Simulation summary

formula, case, method, remark, ⟨ε_∞⟩
Zn/Mo co-doped tetragonal ZrO₂ (P42/nmc) with 3.12% Zn and 3.12% Mo on the cation sites, "zero stress, one Zr₃₀ZnMoO₆₄ special quasirandom structure (SQS)", r2SCAN+rVV10, not checked against measurements, 5.14
Lu/Nb co-doped tetragonal HfO₂ (P42/nmc) with 3.12% Lu and 3.12% Nb on the cation sites, "zero stress, one Hf₃₀LuNbO₆₄ special quasirandom structure (SQS)", DFT-LDA, not checked against measurements, 5.26
tetragonal (P42/nmc) HfO2 with Si on 6.25% of the cation sites, "clamped to the polar phase's (001) plane at -3% biaxial strain, in its own lowest orientation, one quasi-random Hf30Si2O64 cell", DFT (PBEsol), "not checked against measurements; the tetragonal cell is distorted, and is tetragonal only on average", 4.99
"Hf₀.₅Zr₀.₅O₂:Ni (Pca2₁, 9.38% cation-site substitution, 4.69% of O sites vacant for charge balance)", "zero stress, one Zr₁₅Hf₁₄Ni₃O₆₁ special quasirandom structure (SQS)", r2SCAN meta-GGA, not checked against measurements, 4.83
tetragonal (P42/nmc) HfO2 with Ca on 3.12% of the cation sites and compensating vacancies on 1.56% of the O sites, "clamped to the polar phase's (111) plane at -1% biaxial strain, in its own lowest orientation, one quasi-random Hf31CaO63 cell", r2SCAN meta-GGA, "not checked against measurements; the tetragonal cell is distorted, and is tetragonal only on average", 4.65
polar o-ZrO₂ co-doped on the cation sublattice with Sr (3.12%) and Mo (3.12%), "zero stress, one Zr₃₀SrMoO₆₄ special quasirandom structure (SQS)", HSE06 hybrid DFT, not checked against measurements, 4.68
"O-deficient, Y-doped monoclinic Hf₀.₅Zr₀.₅O₂ (P21/c), 12.5% of cation sites holding Y and 3.12% of O sites empty for charge neutrality", "zero stress, one Hf₁₄Zr₁₄Y₄O₆₂ special quasirandom structure (SQS)", r2SCAN meta-GGA, not checked against measurements, 4.55
Yb-doped tetragonal (P42/nmc) ZrO₂ with Yb on 12.5% of cation sites and compensating vacancies on 3.12% of O sites, "zero stress, one Zr₂₈Yb₄O₆₂ special quasirandom structure (SQS)", DFT (PBEsol), not checked against measurements, 5.41
"tetragonal (P42/nmc) Hf0.5Zr0.5O2 with Gd on 12.5% of the cation sites, Ge on 6.25% of the cation sites and compensating vacancies on 3.12% of the O sites", "stress-free, one quasi-random Hf13Zr13Gd4Ge2O62 cell", HSE06 hybrid DFT, "not checked against measurements; the tetragonal cell is distorted, and is tetragonal only on average", 4.42
monoclinic (P21/c) HfO2 with La on 6.25% of the cation sites and Ta on 6.25% of the cation sites, "stress-free, one quasi-random Hf28La2Ta2O64 cell", r2SCAN meta-GGA, not checked against measurements, 4.60
tetragonal (P42/nmc) ZrO2 with N on 3.12% of the anion sites and compensating vacancies on 1.56% of the O sites, "stress-free, Zr32O61N2 cell", r2SCAN meta-GGA, not checked against measurements, 5.18
"tetragonal (P42/nmc) ZrO2 with Si on 12.5% of the cation sites, with the dopants clustered on neighbouring sites", "stress-free, Zr28Si4O64 cell", HSE06 hybrid DFT, "not checked against measurements; the tetragonal cell is distorted, and is tetragonal only on average", 4.53
"tetragonal (P42/nmc) HfO2 with Al on 6.25% of the cation sites and compensating vacancies on 1.56% of the O sites, with the dopants filling adjacent cation planes in turn, normal to the polar phase's c axis", "stress-free, Hf30Al2O63 cell", DFT (PBEsol), "not checked against measurements; the tetragonal cell is distorted, and is tetragonal only on average", 5.01
"yttrium and tantalum co-doped ZrO₂, monoclinic P21/c polymorph, 12.5% and 12.5% of cation sites respectively", "zero stress, one Zr₂₄Y₄Ta₄O₆₄ special quasirandom structure (SQS)", r2SCAN+rVV10, not checked against measurements, 4.88
"tetragonal P42/nmc phase of HfO₂ with La (3.12% of cation sites) and Gd (3.12% of cation sites), charge-balanced by vacancies on 1.56% of the O sublattice", "zero stress, one Hf₃₀LaGdO₆₃ special quasirandom structure (SQS)", DFT (PBEsol), "not checked against measurements; the tetragonal cell is distorted, and is tetragonal only on average", 5.12
"O-deficient, Al-doped monoclinic Hf₀.₅Zr₀.₅O₂ (P21/c), 6.25% of cation sites holding Al and 1.56% of O sites empty for charge neutrality", "lattice-matched to the polar phase's (111) plane under +1% biaxial strain, own minimum-energy orientation, cation disorder from a single Hf₁₅Zr₁₅Al₂O₆₃ SQS", r2SCAN+rVV10, not checked against measurements; the monoclinic phase is strongly distorted, 4.64